{"formula": "LiYS2", "sg": "P-3m1", "xc": "DFT-r2SCAN", "volume [Å³ per atom]": 20.7}
{"formula": "AuBeAs", "sg": "P63mc", "xc": "AM05", "calculated VBM–CBM gap [eV]": 0.00}
{"formula": "trigonal SnSi3", "sg": "P-3m1, trigonal", "case": "+3% [0001] uniaxial strain", "xc": "GFN1-xTB (tight binding)", "E_strained − E_unstrained [meV atom⁻¹]": 8.496, "uniaxial tensile stress (negative in compression) [GPa]": 3.601}
{"formula": "trigonal K2AgIrCl6", "sg": "P-3m1, trigonal", "case": "+1% [1-100] uniaxial strain", "xc": "Hartree-Fock", "remark": "without LO-TO splitting", "highest-frequency Γ mode without LO–TO splitting [1/cm]": 316}
{"formula": "MgHfO3", "sg": "Cmcm", "xc": "mBEEF", "E_form [eV per atom]": -3.30}
{"formula": "rhombohedral Sc4InAl3N8", "sg": "R3m, rhombohedral", "xc": "DFT-r2SCAN", "m_h* (harmonic average over directions) [m_e]": 0.606}
{"formula": "tetragonal BaZnGe3", "sg": "I4mm, tetragonal", "xc": "DFT-PBEsol", "remark": "doubtful", "Drude plasma energy ħω_p along the c axis [eV]": 2.256, "ρ × λ parallel to the c axis [10⁻¹⁶ Ω m²]": 64.94}
{"formula": "rhombohedral Mg5ZnTe3Se3", "sg": "R3, rhombohedral", "xc": "DFT-PBEsol", "elastic modulus C33 [GPa]": 63.53, "elastic modulus C44 [GPa]": 12.28, "highest Γ-point phonon frequency of the simulation cell [1/cm]": 290.6, "ν (Hill average)": 0.354, "longitudinal sound speed in the polycrystalline material [km s⁻¹]": 3.975, "transverse acoustic velocity v_T in polycrystalline form [km s⁻¹]": 1.891}
{"formula": "monoclinic CsScSe2", "sg": "C2/c, monoclinic", "xc": "DFT-r2SCAN", "m_h* (harmonic average over directions) [m_e]": 1.463}
{"formula": "Mg3Y2La", "sg": "P4/mmm", "case": "on the lattice of Mg3Y2Sc", "xc": "optB88-vdW", "D(E) averaged from about 0.2 eV below to about 0.2 eV above E_F [states/eV per atom]": 1.019}
{"formula": "orthorhombic Ti4Co3Cu", "sg": "Pmmm, orthorhombic", "case": "sheared by +1.5% between the [100] and [010] axes", "xc": "MVS", "D(E) averaged from about 0.2 eV below to about 0.2 eV above E_F [states/eV per atom]": 0.672, "degree of spin polarisation around E_F [%]": 56.27, "maximum local spin moment [μ_B]": 1.407}
{"formula": "monoclinic WMo2STe2Se3", "sg": "Cm, monoclinic", "xc": "r2SCAN+rVV10", "electron band mass [m_e]": 0.63}
{"formula": "orthorhombic SnSiO4", "sg": "Cmmm, orthorhombic", "case": "-1% [001] uniaxial strain", "xc": "DFT-PBEsol", "remark": "without LO-TO splitting", "highest-frequency Γ mode without LO–TO splitting [1/cm]": 829}
{"formula": "trigonal YAlN2", "sg": "P3m1, trigonal", "case": "-3% [1-100] uniaxial strain", "xc": "DFT (LDA)", "volume [Å³ per atom]": 13.7}
{"formula": "tetragonal Mg3Sc2Os", "sg": "P4/mmm, tetragonal", "xc": "DFT-HSE06", "softest optical mode frequency at q = 0 (negative if unstable) [1/cm]": 90.46}
{"formula": "monoclinic OsAlO4", "sg": "P21/c, monoclinic", "xc": "optPBE-vdW", "volume [Å³ per atom]": 10.2}
{"formula": "cubic Fe3O4", "sg": "Fd-3m, cubic", "xc": "DFT (LDA)", "remark": "doubtful: the run may have ended in a false, metastable or unconverged electronic or spin state", "total magnetic moment per atom [Bohr magnetons per atom]": 0.86, "lab value": "saturation moment per atom = 0.586 μB (magnetite, 0 K)"}
{"formula": "tetragonal SrSnN", "sg": "P4/nmm, tetragonal", "xc": "r2SCAN+rVV10", "calculated VBM–CBM gap [eV]": 0.00}
{"formula": "monoclinic Al2S2ClBr", "sg": "Cm, monoclinic", "xc": "AFQMC", "E_coh [eV per atom]": 4.080}
{"formula": "Al3BN2As2", "sg": "P3m1", "case": "on the lattice of Al3BN2P2", "xc": "DFT-r2SCAN", "mean NN distance [angstrom]": 1.887, "As-site bond distance averaged over the first neighbor shell [angstrom]": 2.192}
{"formula": "orthorhombic V5Al", "sg": "Cmmm, orthorhombic", "case": "pressure: 20 GPa", "xc": "DFT-HSE06", "remark": "without LO-TO splitting", "highest-frequency Γ mode without LO–TO splitting [1/cm]": 446}
{"formula": "orthorhombic HfZrCoNi", "sg": "Amm2, orthorhombic", "case": "(001) biaxial strain, ε_∥ = +2%, ε_⊥ = 0", "xc": "DFT-PBEsol", "D(E) averaged from about 0.2 eV below to about 0.2 eV above E_F [states/eV per atom]": 0.800, "mean Fermi speed [10⁵ m/s]": 3.075, "E_strained − E_unstrained [meV atom⁻¹]": 11.91, "average in-plane stress (tensile positive) [GPa]": 5.860}
{"formula": "hexagonal SrZnAg", "sg": "P-6m2, hexagonal", "case": "same cell size and shape as SrAuAg", "xc": "WC", "D(E) averaged from about 0.2 eV below to about 0.2 eV above E_F [states/eV per atom]": 0.612}
{"formula": "tetragonal NaKSe", "sg": "P4/nmm, tetragonal", "xc": "DD-r2SCANH", "calculated VBM–CBM gap [eV]": 3.22}